Relaxed structures from a DFT study of these cases:
- methoxo(methyl)bis(methylcyclopentadienyl)hafnium adsorbed on Si(100)-(2×1), with one Cl on each dimer atom
- the reaction Cl* + Hf(MeCp)2Me(OMe) → Me* + Hf(MeCp)2Cl(OMe) (Hf(MeCp)2Me(OMe) = methoxo(methyl)bis(methylcyclopentadienyl)hafnium) on Si(100)-(2×1), with one Cl on each dimer atom
- the reaction Hf(MeCp)2Me(OMe) → HfC13H17O(Cl)* + CH3* (in which the surface's Si-Cl bond parts, with what it took from the surface in brackets; Hf(MeCp)2Me(OMe) = methoxo(methyl)bis(methylcyclopentadienyl)hafnium) on Si(100)-(2×1), with one Cl on each dimer atom

They can include metastable forms and reference structures, such as a clean host or a free molecule. Learned potentials proposed many of the starting structures, and made any amorphous part.

A slab (C14Cl8H36HfOSi56), relaxed in r2SCAN+rVV10 with the first 32 atoms held:
116
Lattice="10.8715 0 0 0 10.8715 0 0 0 32.5" pbc="T T F"
H 0.805 0.805 6.004
H 6.24 0.804 6
H 1.913 1.913 6.004
H 7.35 1.914 6
H 3.523 3.523 6.004
H 8.958 3.522 6
H 4.63 4.63 6.004
H 10.068 4.632 6
H 0.804 6.24 6
H 6.241 6.241 6.004
H 7.348 7.348 6.004
H 1.914 7.35 6
H 3.522 8.958 6
H 8.959 8.959 6.004
H 4.632 10.068 6
H 10.066 10.066 6.004
Si 0 0 6.927
Si 5.436 0 6.927
Si 2.718 2.718 6.927
Si 8.154 2.718 6.927
Si 0 5.436 6.927
Si 5.436 5.436 6.927
Si 2.718 8.154 6.927
Si 8.154 8.154 6.927
Si 4.077 1.359 8.286
Si 9.513 1.359 8.286
Si 1.359 4.077 8.286
Si 6.795 4.077 8.286
Si 4.077 6.795 8.286
Si 9.513 6.795 8.286
Si 1.359 9.513 8.286
Si 6.795 9.513 8.286
Si 8.133 0.023 9.643
Si 5.458 2.694 9.642
Si 10.85 2.74 9.644
Si 8.175 5.415 9.641
Si 2.696 5.457 9.643
Si 0.023 8.133 9.642
Si 5.414 8.176 9.643
Si 2.74 10.85 9.643
Si 1.359 1.358 10.924
Si 4.077 4.075 10.92
Si 6.796 6.795 10.92
Si 9.515 9.514 10.921
Si 6.794 1.358 11.079
Si 9.512 4.078 11.075
Si 1.36 6.796 11.078
Si 4.076 9.515 11.078
Si 0 0 12.248
Si 2.719 2.717 12.245
Si 5.433 5.436 12.238
Si 8.154 8.158 12.239
Si 8.152 2.721 12.474
Si 10.867 5.44 12.472
Si 2.722 8.152 12.475
Si 5.441 10.866 12.478
Si 9.575 1.296 13.726
Si 4.016 1.425 13.728
Si 1.421 4.014 13.72
Si 6.73 4.15 13.722
Si 4.166 6.743 13.721
Si 9.442 6.864 13.721
Si 6.854 9.427 13.727
Si 1.294 9.575 13.729
Si 2.211 0.51 14.932
Si 0.5 2.219 14.937
Si 4.933 3.231 14.933
Si 3.224 4.943 14.91
Si 7.632 5.962 14.928
Si 10.362 8.66 14.938
Si 8.647 10.367 14.927
Si 5.923 7.668 14.997
C 5.439 8.122 16.747
H 4.793 9.003 16.731
Cl 2.7 0.033 16.888
Cl 0.009 2.708 16.878
Cl 5.419 2.763 16.885
Cl 2.716 5.436 16.858
Cl 8.177 5.438 16.855
Cl 10.841 8.174 16.884
Cl 8.136 10.84 16.869
H 4.887 7.301 17.207
H 6.318 8.337 17.359
H 5.612 10.435 18.495
H 5.946 5.773 18.597
H 3.53 8.724 19.127
H 4.941 0.922 19.396
C 5.523 0.001 19.488
C 5.67 5.621 19.629
H 3.482 5.995 19.635
H 6.525 0.263 19.83
Cl 7.52 8.34 19.78
H 8.509 5.711 19.853
H 8.19 3.99 20.09
C 3.867 8.974 20.123
C 4.379 5.737 20.175
C 4.845 9.95 20.441
C 8.035 4.985 20.515
C 6.578 5.266 20.67
Hf 5.697 7.618 21.208
C 3.357 8.44 21.335
H 2.577 7.701 21.425
H 8.543 5.022 21.48
C 4.475 5.49 21.571
C 4.982 9.963 21.846
C 5.824 5.172 21.856
H 3.659 5.496 22.278
C 4.055 9.043 22.401
H 5.678 10.579 22.397
H 6.229 4.97 22.836
O 6.669 7.69 22.881
H 3.925 8.825 23.451
H 7.972 9.063 23.668
C 7.088 8.479 23.947
H 6.306 9.179 24.269
H 7.351 7.849 24.804
